At the r2SCAN level, Au5Sn7 (space group C2/m) shows a R(450 nm) of 79 %, a R(550 nm) of 79 %, a R(633 nm) of 80 % and a R(650 nm) of 81 %.